Simulation summary

Calculations on the Zn–Sn pair (neutral atoms, isolated) (most stable electronic state found within the spin-unrestricted approach) with scalar-relativistic r2SCAN yield a number of unpaired electrons (n_α − n_β) at r = 1.4 Å of 2, a number of unpaired electrons (n_α − n_β) at r = 1.5 Å of 2, a number of unpaired electrons (n_α − n_β) at r = 1.6 Å of 2, a number of unpaired electrons (n_α − n_β) at r = 1.8 Å of 2, a number of unpaired electrons (n_α − n_β) at r = 2 Å of 2 and a number of unpaired electrons (n_α − n_β) at r = 2.2 Å of 2.

Calculations on the Co–Cu pair (neutral atoms, isolated) (most stable electronic state found within the spin-unrestricted approach) with scalar-relativistic LDA (remark: unlike r2SCAN's) yield a number of unpaired electrons (n_α − n_β) at r = 0.5 Å of 0.00, a number of unpaired electrons (n_α − n_β) at r = 0.9 Å of 0.00 and a number of unpaired electrons (n_α − n_β) at r = 1.3 Å of 0.00.

Calculations on the P–Bi pair (neutral atoms, isolated) (most stable electronic state found within the spin-unrestricted approach) with scalar-relativistic Hartree-Fock (remark: unlike r2SCAN's) yield a number of unpaired electrons (n_α − n_β) at r = 0.4 Å of 4.

With scalar-relativistic MP2, we obtain for an isolated pair of neutral Al and Ba atoms (lowest electronic state found, spin-unrestricted) (remark: unlike r2SCAN's) a number of unpaired electrons (n_α − n_β) at r = 0.4 Å of 1.

With scalar-relativistic r2SCAN, we obtain for an isolated pair of neutral Ba atoms (lowest electronic state found, spin-unrestricted) (remark: spin-contaminated, so the true ground state's may differ) a number of unpaired electrons (n_α − n_β) at r = 0.35 Å of 0.00, a number of unpaired electrons (n_α − n_β) at r = 0.7 Å of 0.00, a number of unpaired electrons (n_α − n_β) at r = 1.6 Å of 0.00, a number of unpaired electrons (n_α − n_β) at r = 1.8 Å of 2, a number of unpaired electrons (n_α − n_β) at r = 3 Å of 2 and a number of unpaired electrons (n_α − n_β) at r = 3.25 Å of 2.

With scalar-relativistic r2SCAN, we obtain for the Ne–Hg pair (neutral atoms, isolated) (most stable electronic state found within the spin-unrestricted approach) a number of unpaired electrons (n_α − n_β) at r = 1.2 Å of 0.00, a number of unpaired electrons (n_α − n_β) at r = 1.3 Å of 0.00, a number of unpaired electrons (n_α − n_β) at r = 1.4 Å of 0.00, a number of unpaired electrons (n_α − n_β) at r = 1.5 Å of 0.00, a number of unpaired electrons (n_α − n_β) at r = 1.6 Å of 0.00 and a number of unpaired electrons (n_α − n_β) at r = 1.8 Å of 0.00.

With scalar-relativistic r2SCAN, we obtain for an isolated pair of neutral H and Cu atoms (lowest electronic state found, spin-unrestricted) a number of unpaired electrons (n_α − n_β) at r = 1.2 Å of 0.00.

Calculations on an isolated pair of neutral Sc and Ti atoms (lowest electronic state found, spin-unrestricted) with scalar-relativistic r2SCAN yield a number of unpaired electrons (n_α − n_β) at r = 1.8 Å of 1.

Calculations on an isolated pair of neutral Mn and Zn atoms (lowest electronic state found, spin-unrestricted) with scalar-relativistic r2SCAN yield a number of unpaired electrons (n_α − n_β) at r = 0.25 Å of 1, a number of unpaired electrons (n_α − n_β) at r = 0.3 Å of 1, a number of unpaired electrons (n_α − n_β) at r = 0.35 Å of 1, a number of unpaired electrons (n_α − n_β) at r = 0.4 Å of 1, a number of unpaired electrons (n_α − n_β) at r = 0.45 Å of 1 and a number of unpaired electrons (n_α − n_β) at r = 0.5 Å of 1.

With scalar-relativistic r2SCAN, we obtain for the Li–Cs pair (neutral atoms, isolated) (most stable electronic state found within the spin-unrestricted approach) a number of unpaired electrons (n_α − n_β) at r = 0.35 Å of 2, a number of unpaired electrons (n_α − n_β) at r = 0.4 Å of 2, a number of unpaired electrons (n_α − n_β) at r = 0.45 Å of 0.00, a number of unpaired electrons (n_α − n_β) at r = 0.5 Å of 0.00, a number of unpaired electrons (n_α − n_β) at r = 0.6 Å of 2 and a number of unpaired electrons (n_α − n_β) at r = 0.7 Å of 2.

Calculations on an isolated pair of neutral As and Pd atoms (lowest electronic state found, spin-unrestricted) with scalar-relativistic Hartree-Fock (remark: unlike r2SCAN's) yield a number of unpaired electrons (n_α − n_β) at r = 1.6 Å of 3 and a number of unpaired electrons (n_α − n_β) at r = 1.8 Å of 3.

Calculations on the Ne–Rb pair (neutral atoms, isolated) (most stable electronic state found within the spin-unrestricted approach) with scalar-relativistic r2SCAN yield a number of unpaired electrons (n_α − n_β) at r = 1.1 Å of 1, a number of unpaired electrons (n_α − n_β) at r = 1.2 Å of 1, a number of unpaired electrons (n_α − n_β) at r = 1.3 Å of 1, a number of unpaired electrons (n_α − n_β) at r = 1.4 Å of 1, a number of unpaired electrons (n_α − n_β) at r = 1.5 Å of 1 and a number of unpaired electrons (n_α − n_β) at r = 1.6 Å of 1.

Calculations on the Cl–Ta pair (neutral atoms, isolated) (most stable electronic state found within the spin-unrestricted approach) with scalar-relativistic PBE0 (remark: unlike r2SCAN's) yield a number of unpaired electrons (n_α − n_β) at r = 0.7 Å of 0.00, a number of unpaired electrons (n_α − n_β) at r = 1.2 Å of 2, a number of unpaired electrons (n_α − n_β) at r = 1.3 Å of 2, a number of unpaired electrons (n_α − n_β) at r = 1.4 Å of 2, a number of unpaired electrons (n_α − n_β) at r = 1.5 Å of 2 and a number of unpaired electrons (n_α − n_β) at r = 1.6 Å of 2.

Calculations on an isolated pair of neutral S and Co atoms (lowest electronic state found, spin-unrestricted) with scalar-relativistic MP2 (remark: unlike r2SCAN's) yield a number of unpaired electrons (n_α − n_β) at r = 1.3 Å of 1, a number of unpaired electrons (n_α − n_β) at r = 1.4 Å of 1, a number of unpaired electrons (n_α − n_β) at r = 1.5 Å of 1 and a number of unpaired electrons (n_α − n_β) at r = 1.6 Å of 1.

With scalar-relativistic r2SCAN, we obtain for the H–Lu pair (neutral atoms, isolated) (most stable electronic state found within the spin-unrestricted approach) a number of unpaired electrons (n_α − n_β) at r = 0.3 Å of 2, a number of unpaired electrons (n_α − n_β) at r = 0.35 Å of 2, a number of unpaired electrons (n_α − n_β) at r = 0.4 Å of 2, a number of unpaired electrons (n_α − n_β) at r = 0.45 Å of 2, a number of unpaired electrons (n_α − n_β) at r = 0.5 Å of 2 and a number of unpaired electrons (n_α − n_β) at r = 0.6 Å of 0.00.

Calculations on the Mn–Hg pair (neutral atoms, isolated) (most stable electronic state found within the spin-unrestricted approach) with scalar-relativistic LDA (remark: unlike r2SCAN's) yield a number of unpaired electrons (n_α − n_β) at r = 0.6 Å of 1, a number of unpaired electrons (n_α − n_β) at r = 0.7 Å of 1, a number of unpaired electrons (n_α − n_β) at r = 0.8 Å of 1, a number of unpaired electrons (n_α − n_β) at r = 0.9 Å of 1, a number of unpaired electrons (n_α − n_β) at r = 1.3 Å of 3 and a number of unpaired electrons (n_α − n_β) at r = 1.4 Å of 3.

Calculations on an isolated pair of neutral B and Y atoms (lowest electronic state found, spin-unrestricted) with scalar-relativistic MP2 (remark: unlike r2SCAN's) yield a number of unpaired electrons (n_α − n_β) at r = 0.35 Å of 0.00 and a number of unpaired electrons (n_α − n_β) at r = 1.8 Å of 0.00.

With scalar-relativistic LDA, we obtain for the Mg–Mn pair (neutral atoms, isolated) (most stable electronic state found within the spin-unrestricted approach) (remark: unlike r2SCAN's) a number of unpaired electrons (n_α − n_β) at r = 1.8 Å of 3.

Calculations on the Ne–Sr pair (neutral atoms, isolated) (most stable electronic state found within the spin-unrestricted approach) with scalar-relativistic r2SCAN yield a number of unpaired electrons (n_α − n_β) at r = 1.8 Å of 0.00, a number of unpaired electrons (n_α − n_β) at r = 2 Å of 0.00, a number of unpaired electrons (n_α − n_β) at r = 2.2 Å of 0.00, a number of unpaired electrons (n_α − n_β) at r = 2.4 Å of 0.00, a number of unpaired electrons (n_α − n_β) at r = 2.6 Å of 0.00 and a number of unpaired electrons (n_α − n_β) at r = 2.8 Å of 0.00.

Calculations on the Y–Nb pair (neutral atoms, isolated) (most stable electronic state found within the spin-unrestricted approach) with scalar-relativistic PBE0 (remark: the basis may hold a barely bound electron too tightly; unlike r2SCAN's) yield a number of unpaired electrons (n_α − n_β) at r = 0.35 Å of 2.

Calculations on the Mn–Tc pair (neutral atoms, isolated) (most stable electronic state found within the spin-unrestricted approach) with scalar-relativistic r2SCAN (remark: spin-contaminated, so the true ground state's may differ) yield a number of unpaired electrons (n_α − n_β) at r = 1.8 Å of 2 and a number of unpaired electrons (n_α − n_β) at r = 2 Å of 2.

With scalar-relativistic r2SCAN, we obtain for the isolated neutral Zr–Zr diatomic system (most stable electronic state found within the spin-unrestricted approach) (remark: spin-contaminated, so the true ground state's may differ) a number of unpaired electrons (n_α − n_β) at r = 0.3 Å of 0.00, a number of unpaired electrons (n_α − n_β) at r = 1.3 Å of 0.00, a number of unpaired electrons (n_α − n_β) at r = 1.4 Å of 0.00, a number of unpaired electrons (n_α − n_β) at r = 1.5 Å of 0.00, a number of unpaired electrons (n_α − n_β) at r = 1.6 Å of 0.00 and a number of unpaired electrons (n_α − n_β) at r = 1.8 Å of 0.00.

With scalar-relativistic LDA, we obtain for the Zr–Nb pair (neutral atoms, isolated) (most stable electronic state found within the spin-unrestricted approach) (remark: unlike r2SCAN's) a number of unpaired electrons (n_α − n_β) at r = 0.35 Å of 3 and a number of unpaired electrons (n_α − n_β) at r = 1.8 Å of 3.

Calculations on the Mg–As pair (neutral atoms, isolated) (most stable electronic state found within the spin-unrestricted approach) with scalar-relativistic r2SCAN yield a number of unpaired electrons (n_α − n_β) at r = 0.5 Å of 1, a number of unpaired electrons (n_α − n_β) at r = 0.6 Å of 1, a number of unpaired electrons (n_α − n_β) at r = 0.7 Å of 1, a number of unpaired electrons (n_α − n_β) at r = 0.8 Å of 1, a number of unpaired electrons (n_α − n_β) at r = 0.9 Å of 1 and a number of unpaired electrons (n_α − n_β) at r = 1 Å of 1.

With scalar-relativistic LDA, we obtain for an isolated pair of neutral Sc and Nb atoms (lowest electronic state found, spin-unrestricted) (remark: unlike r2SCAN's) a number of unpaired electrons (n_α − n_β) at r = 0.45 Å of 0.00, a number of unpaired electrons (n_α − n_β) at r = 1.2 Å of 2, a number of unpaired electrons (n_α − n_β) at r = 1.3 Å of 2, a number of unpaired electrons (n_α − n_β) at r = 1.4 Å of 2, a number of unpaired electrons (n_α − n_β) at r = 1.5 Å of 2 and a number of unpaired electrons (n_α − n_β) at r = 1.6 Å of 2.

Calculations on an isolated pair of neutral Al and Cl atoms (lowest electronic state found, spin-unrestricted) with scalar-relativistic MP2 (remark: unlike r2SCAN's) yield a number of unpaired electrons (n_α − n_β) at r = 0.6 Å of 0.00.

With scalar-relativistic r2SCAN, we obtain for the V–Ta pair (neutral atoms, isolated) (most stable electronic state found within the spin-unrestricted approach) a number of unpaired electrons (n_α − n_β) at r = 1.3 Å of 0.00, a number of unpaired electrons (n_α − n_β) at r = 1.4 Å of 0.00, a number of unpaired electrons (n_α − n_β) at r = 1.5 Å of 2 and a number of unpaired electrons (n_α − n_β) at r = 1.6 Å of 2.

With scalar-relativistic r2SCAN, we obtain for the Se–Tl pair (neutral atoms, isolated) (most stable electronic state found within the spin-unrestricted approach) (remark: spin-contaminated, so the true ground state's may differ) a number of unpaired electrons (n_α − n_β) at r = 0.4 Å of 1.

Calculations on an isolated pair of neutral Fe atoms (lowest electronic state found, spin-unrestricted) with scalar-relativistic LDA (remark: unlike r2SCAN's) yield a number of unpaired electrons (n_α − n_β) at r = 0.35 Å of 0.00, a number of unpaired electrons (n_α − n_β) at r = 1.3 Å of 0.00 and a number of unpaired electrons (n_α − n_β) at r = 2 Å of 6.

Calculations on the H–La pair (neutral atoms, isolated) (most stable electronic state found within the spin-unrestricted approach) with scalar-relativistic r2SCAN yield a number of unpaired electrons (n_α − n_β) at r = 0.45 Å of 0.00, a number of unpaired electrons (n_α − n_β) at r = 0.7 Å of 0.00, a number of unpaired electrons (n_α − n_β) at r = 0.8 Å of 0.00, a number of unpaired electrons (n_α − n_β) at r = 0.9 Å of 0.00, a number of unpaired electrons (n_α − n_β) at r = 1 Å of 0.00 and a number of unpaired electrons (n_α − n_β) at r = 1.1 Å of 0.00.

With scalar-relativistic CCSD(T), we obtain for the V–Tl pair (neutral atoms, isolated) (most stable electronic state found within the spin-unrestricted approach) (remark: unlike r2SCAN's) a number of unpaired electrons (n_α − n_β) at r = 1.1 Å of 2, a number of unpaired electrons (n_α − n_β) at r = 1.4 Å of 6, a number of unpaired electrons (n_α − n_β) at r = 2.2 Å of 4 and a number of unpaired electrons (n_α − n_β) at r = 2.4 Å of 4.

With scalar-relativistic r2SCAN, we obtain for the F–Sr pair (neutral atoms, isolated) (most stable electronic state found within the spin-unrestricted approach) a number of unpaired electrons (n_α − n_β) at r = 0.15 Å of 1, a number of unpaired electrons (n_α − n_β) at r = 0.2 Å of 1, a number of unpaired electrons (n_α − n_β) at r = 0.25 Å of 3, a number of unpaired electrons (n_α − n_β) at r = 0.3 Å of 3, a number of unpaired electrons (n_α − n_β) at r = 0.35 Å of 1 and a number of unpaired electrons (n_α − n_β) at r = 0.4 Å of 1.